Computed values

InAl2PAs2 in I-4m2 by LDA => C13 58.37 GPa, C33 105.1 GPa, C44 48.68 GPa, isotropic Poisson ratio (VRH) 0.286, Vickers hardness H_V from an empirical formula 5.682 GPa, longitudinal acoustic velocity (polycrystalline average) 5.462 km/s
Ir4Fe in R-3m by PBEsol => C13 159.1 GPa, C33 640.4 GPa, C44 178.5 GPa, largest atomic spin magnetic moment 2.404 μ_B, isotropic Poisson ratio (VRH) 0.241, longitudinal acoustic velocity (polycrystalline average) 5.495 km/s
Ge3Si4C7 in R3m by PBEsol => C13 58.81 GPa, C33 499.1 GPa, C44 145.7 GPa, isotropic Poisson ratio (VRH) 0.177, Vickers hardness H_V from an empirical formula 25.60 GPa, longitudinal acoustic velocity (polycrystalline average) 9.832 km/s
Sr2TeBr2 in R-3m by LDA => C13 13.28 GPa, C33 22.84 GPa, C44 7.97 GPa, isotropic Poisson ratio (VRH) 0.292
Hg2Mg4S3Se3 in P3m1 by PBEsol => C13 37.05 GPa, C33 80.14 GPa, C44 13.53 GPa, isotropic Poisson ratio (VRH) 0.366, longitudinal acoustic velocity (polycrystalline average) 4.019 km/s, speed of sound (shear waves, polycrystal) 1.849 km/s
MgHfGa2 in P4/mmm by SOGGA => C13 66.15 GPa, C33 189.3 GPa, C44 68.43 GPa, isotropic Poisson ratio (VRH) 0.230, longitudinal acoustic velocity (polycrystalline average) 4.707 km/s, speed of sound (shear waves, polycrystal) 2.788 km/s
BaMgC2O6 in R-3 by HSE06 => C13 47.48 GPa, C33 74.24 GPa, C44 21.87 GPa, isotropic Poisson ratio (VRH) 0.312, longitudinal acoustic velocity (polycrystalline average) 5.635 km/s, speed of sound (shear waves, polycrystal) 2.945 km/s
Ti2Ru3P2 in R3m by PBEsol => C13 174.9 GPa, C33 323.5 GPa, C44 77.77 GPa, isotropic Poisson ratio (VRH) 0.335, longitudinal acoustic velocity (polycrystalline average) 6.630 km/s, speed of sound (shear waves, polycrystal) 3.304 km/s
In2PdNi in P4/mmm by AM05 => C13 125.5 GPa, C33 164.2 GPa, C44 68.45 GPa, isotropic Poisson ratio (VRH) 0.369, longitudinal acoustic velocity (polycrystalline average) 4.312 km/s, speed of sound (shear waves, polycrystal) 1.964 km/s
BaPdNiSi in R3m by PBEsol => C13 41.77 GPa, C33 111.6 GPa, C44 13.34 GPa, unscreened plasma energy averaged over polarisation directions 5.419 eV, intraband plasma energy for polarisation parallel to the basal plane 6.452 eV, Drude ħω_p (c-axis component) 2.200 eV
Li2ZnSnTe4 in I-42m by PBEsol => C13 21.84 GPa, C33 36.56 GPa, C44 10.39 GPa, isotropic Poisson ratio (VRH) 0.334, longitudinal acoustic velocity (polycrystalline average) 3.006 km/s, speed of sound (shear waves, polycrystal) 1.500 km/s
AlGeTe in R-3m by rev-vdW-DF2 => C13 10.42 GPa, C33 38.64 GPa, C44 11.34 GPa, isotropic Poisson ratio (VRH) 0.233
HfTa2Mo in P4/mmm by N12 => C13 135.6 GPa, C33 254.4 GPa, C44 2.65 GPa, isotropic Poisson ratio (VRH) 0.439, longitudinal acoustic velocity (polycrystalline average) 3.804 km/s, speed of sound (shear waves, polycrystal) 1.253 km/s
KLiMgTe2 in P3m1 by HSE06 => C13 11.41 GPa, C33 37.43 GPa, C44 13.21 GPa, isotropic Poisson ratio (VRH) 0.251, longitudinal acoustic velocity (polycrystalline average) 3.478 km/s, speed of sound (shear waves, polycrystal) 2.006 km/s
CsKRb2Te2 in P-3m1 by r2SCAN => C13 5.72 GPa, C33 16.06 GPa, C44 8.18 GPa, isotropic Poisson ratio (VRH) 0.317, longitudinal acoustic velocity (polycrystalline average) 2.352 km/s, speed of sound (shear waves, polycrystal) 1.218 km/s
Mg2InN in R-3m by PBEsol => C13 16.62 GPa, C33 105.6 GPa, C44 13.45 GPa, isotropic Poisson ratio (VRH) 0.276